Task: estimate the r2SCAN result for tetragonal TaNbIn (No. 107).
Answer: field gradient Vzz (Ta) 5.29 ×10²¹ V/m², field gradient's asymmetry (Ta) 0.00, quadrupole coupling size (Ta) 406 MHz, highest NQR line (Ta) 86.9 MHz, field gradient Vzz (Nb) 2.17 ×10²¹ V/m² and field gradient's asymmetry (Nb) 0.00

Q: What does r2SCAN give for monoclinic Sc3Au4Al2 (No. 12)?
A: The electrons per atom (filled shells, Sc 3d) is 1.8, the band centre from the Fermi level (filled shells, Sc 3d) is -2.25 eV, the electrons per atom (filled shells, Au 5d) is 9.6, the band centre from the Fermi level (filled shells, Au 5d) is -5.35 eV, the electrons per atom (filled shells, Al 3p) is 2.7 and the band centre from the Fermi level (filled shells, Al 3p) is -3.21 eV.

Q: What does r2SCAN give for PtAu5 (Cmmm)?
A: The unscreened plasma energy of free electrons is 6.88 eV, the least unscreened plasma energy over polarisations is 6.53 eV, the lowest plasmon is 23.64 eV, the plasmonic quality −ε1/ε2 at 633 nm is 0.58, the sunlight absorbed by an opaque piece is 31 % and the daylight through a 10 nm film is 30 %.

Task: estimate the r2SCAN result for MgSO3 (P21/c).
Answer: nearest neighbours (S–O) 1.54 Å and nearest neighbours (Mg–O) 2.07 Å

Task: estimate the r²SCAN+rVV10 shifted to the HSE06 gap result for hexagonal Rb3Na2CuP2 (No. 194).
Answer: calculated onset above band gap 0.58 eV, onset of direct absorption at 10 per μm 2.22 eV, direct absorption at 589 nm 6.2 per μm and efficiency of an ideal solar cell 0.5 μm thick by direct absorption 20.0 %

Q: What does r2SCAN give for orthorhombic Hf2ZrAlN (No. 63)?
A: The nearest neighbours (Hf–N) is 2.24 Å, the nearest neighbours (Zr–N) is 2.29 Å and the nearest neighbours (Zr–Al) is 2.86 Å.

Task: estimate the r²SCAN+rVV10 result for hexagonal FGT (No. 194).
Answer: wavelength (dip in reflectance) 610 nm and reflectance (dip in reflectance) 48 %

Task: estimate the r2SCAN result for tetragonal Fe3Co4Si (No. 139).
Answer: site moments (Co) 1.76 μB

Task: estimate the r2SCAN result for Y5GeAs4 (I4/m).
Answer: elastic constant (C11) 161 GPa, elastic constant (C12) 44.3 GPa, elastic constant (C13) 29.7 GPa, elastic constant (C33) 181 GPa, elastic constant (C44) 31.7 GPa and elastic constant (C66) 47.7 GPa

Task: estimate the r2SCAN result for orthorhombic Ti5Ga2Te2 (No. 64).
Answer: mean Bader basin volume (Ti) 12.2 Å³, mean Bader basin volume (Ga) 21.5 Å³ and mean Bader basin volume (Te) 30.4 Å³

Task: estimate the r2SCAN result for tetragonal Sc5Co4Zn (No. 123).
Answer: nearest neighbours (Sc–Co) 2.68 Å and nearest neighbours (Sc–Zn) 2.90 Å

Q: What does r2SCAN give for Chevrel phase LiMo6Se8 (No. 148)?
A: The quadrupole coupling size (Mo) is 1.51 MHz and the highest NQR line (Mo) is 0.446 MHz.

Q: What does r²SCAN+rVV10 give for triclinic C8H6BrN (No. 2)?
A: The mean electron effective mass is 3.50 m_e.

Task: estimate the r2SCAN result for trigonal Ca6N3Br2Cl (No. 164).
Answer: distance to the next valence band 0.00 eV

Q: What does r2SCAN give for MgNiCu (Imma) (remark: metallic, and in good metals electrons carry most of the heat)?
A: The electronic thermal conductivity by Wiedemann Franz at 300 K is 95 W/(m K), the bulk over shear modulus is 2.21, the longitudinal sound speed is 5.66 km/s, the transverse sound speed is 3.01 km/s, the mean sound speed is 3.36 km/s, the Debye temperature is 421 K and the minimum lattice thermal conductivity is 1.2 W/(m K).

Q: What does r2SCAN give for tetragonal VMo2Mn5B2 (No. 127)?
A: The states at the Fermi level per eV per atom of its element (V 3d) is 0.53, the states at the Fermi level per eV per atom of its element (Mo 4d) is 0.91, the states at the Fermi level per eV per atom of its element (Mn 3d) is 0.77 and the states at the Fermi level per eV per atom of its element (B 2p) is 0.14.